DFT results

1. CdBr3 [C2]: PBEsol+SOC (remark: doubtful: it includes the strain energy of another functional's geometry) formation energy -0.75 eV/atom
2. ordered Ga0.25In0.75P0.25As0.75 [Cm]: PBEsol formation energy -0.21 eV/atom
3. ordered Sr2AsBr0.5I0.5 [R-3m]: r2SCAN+SOC formation energy -1.83 eV/atom
4. Al2AsSb [P3m1]: PBEsol formation energy -0.24 eV/atom
5. CaRhN [P4/mmm]: r2SCAN-L formation energy -0.73 eV/atom
6. Sc2SeP [R-3m]: HSE06 formation energy -1.83 eV/atom
7. Ba3MgO [Pm-3m]: MS0 formation energy -1.09 eV/atom
8. LiSeSbS [Pm]: PET-OMAD-S (machine-learned potential) formation energy -0.65 eV/atom
9. InB4N5 [Imm2]: PET-OMAD-S (machine-learned potential) formation energy -0.72 eV/atom
10. Mo2Pb3Sb [Fmm2]: HSE06 formation energy 0.29 eV/atom
11. HgI2Cl [P1]: r2SCAN (remark: doubtful: it includes the strain energy of another functional's geometry) formation energy -0.51 eV/atom
12. AuAlS2 [I4/mcm]: LAK (remark: doubtful: it includes the strain energy of another functional's geometry) formation energy -0.69 eV/atom
13. Re9C2N [P-62m]: HSE06 formation energy -0.12 eV/atom
14. Y3Co2Zn [P4/mmm]: MACE-MPA-0 (machine-learned potential) formation energy -0.22 eV/atom
15. WZrS2Se2 [P3m1]: LDA (remark: doubtful: it includes the strain energy of another functional's geometry) formation energy -0.99 eV/atom
16. Rh2Sb [P6_3/mmc]: mBEEF (remark: doubtful: it includes the strain energy of another functional's geometry) formation energy -0.16 eV/atom
17. W3NbC2Si2 [P3m1]: PET-OMat-S (machine-learned potential) formation energy -0.10 eV/atom
18. Ag2MgSiO4 [C2/m]: TM formation energy -1.80 eV/atom
19. MnFe2Al3 [P4/mmm]: r2SCAN formation energy -0.20 eV/atom
20. ordered In0.5Ga0.5Y2N3 [Cm]: PBEsol formation energy -1.12 eV/atom
21. Mo2PtRh [P4/mmm]: optB88-vdW formation energy -0.26 eV/atom
22. dihafnium sulfide [P-3m1]: r2SCAN formation energy -1.15 eV/atom
23. CsNa2As [Fm-3m]: PBEsol formation energy -0.28 eV/atom
24. AlB4N5 [I-4m2]: TM formation energy -1.10 eV/atom
25. ZrNb2WP4 [Pmm2]: PET-OMat-S (machine-learned potential) formation energy -0.89 eV/atom
26. GeBiTe3 [R-3]: optB88-vdW formation energy -0.16 eV/atom
27. Cs2KCu3As2 [R-3m]: PET-OMat-S (machine-learned potential) formation energy -0.25 eV/atom
28. CdGaAlSSe3 [P1]: TM (remark: doubtful: the cell isn't fully relaxed) formation energy -0.72 eV/atom
29. Sc2ZrGaC [P4/mmm]: LDA formation energy -0.70 eV/atom
30. KNaS [P6_3/mmc]: MS2 (remark: doubtful: it includes the strain energy of another functional's geometry) formation energy -1.15 eV/atom
31. Mo2PtCu [Pmm2]: PET-OMat-S (machine-learned potential) formation energy -0.05 eV/atom
32. PtCu2Al [P4/mmm]: optB88-vdW (remark: doubtful: it includes the strain energy of another functional's geometry) formation energy -0.45 eV/atom